First-principles data

A substitutional Ba atom (BaNb) in bcc columbium (12.5% Ba-doped) was studied in PBEsol+DMFT, where its largest long-lived d-shell local moment in the paramagnetic state equals 0.196 μ_B and its largest unscreened (instantaneous) d-shell local moment equals 1.782 μ_B. HoTlS₂ (R3̄m) was studied in OFR2 (remark: not the ground state), where its DOS near EF (about ±0.2 eV) equals 0.818 states/eV per atom, its average Fermi velocity equals 0.473 10⁵ m/s, its spin polarization P close to the Fermi level equals -97.37 % and its largest single-site spin moment (m_max) equals 3.773 μ_B. Within optB88-vdW, Fe incorporated on the Mg sublattice (FeMg) in MgSc₃S (Pm3̄m) (sublattice concentration 1/8) (remark: doubtful) is found to have a DOS near EF (about ±0.4 eV) of 0.908 states/eV per atom. SiGeC2 (Pmn21) was studied in GFN1-xTB (tight binding), where its speed of sound (longitudinal, polycrystalline) equals 8.575 km s⁻¹, its aggregate shear-wave velocity VS equals 4.879 km s⁻¹ and its θD from elastic constants equals 697.9 K.